Calculated properties

formula & space group & system & theory & remark & result \\
\hline
Mo1 Ru1 & Pm$\bar{3}$m, #221 & - & DFT (PBE) & - & density of states within about 0.4 eV of the Fermi level 1.766 states/eV per atom; spin polarisation near the Fermi level 11.41 %; largest spin moment on one atom 0.353 μB; energy of mixing from Mo and Ru in the Im-3m structure 30.95 meV/atom \\
Cd3 Hg2 Se1 Te4 & I$\bar{4}$m2, #119 & - & Stillinger-Weber (force field) & - & shear modulus (Hill average) 19.01 GPa; Young's modulus (Hill average) 49.93 GPa; elastic constant C11 71.76 GPa; elastic constant C12 26.65 GPa; elastic constant C13 34.75 GPa; elastic constant C33 64.44 GPa \\
Ni1 Pd1 Si4 & R$\bar{3}$m, #166 & (11$\bar{2}$0)-oriented surface, 3.9 Å thick & SevenNet-0 (machine-learned potential) & - & surface energy 0.8 J/m2 \\
Al5 As6 Ga1 & Pmm2, #25 & S$_\text{As}$ (site 2 of 4), 1 of 12 replaced & r2SCAN meta-GGA & - & computed widest gap near the Fermi level 1.626 eV; computed gap between filled and empty levels 0.000 eV \\
delta-titanium(II) hydride & Fm$\bar{3}$m, #225 & - & DFT-LDA & - & density of states within about 0.4 eV of the Fermi level 0.457 states/eV per atom \\
Bi1 Sb1 Se1 Te2 & R3m, #160 & two-dimensional (2D) nanosheet, number of layers: 3 & DFT-LDA & doubtful & ionization potential 5.1 eV \\
Ag1 Au2 Sn1 & Cmcm, #63 & (001)-oriented surface, 4.9 Å thick & r2SCAN meta-GGA & - & work function 4.5 eV \\
Co1 Ni2 S2 Sn2 & C2/m, #12 & - & DFT (PBEsol) & - & mean distance from Ni to its 2 nearest neighbours 2.159 Å; mean distance from Co to its 2 nearest neighbours 2.159 Å \\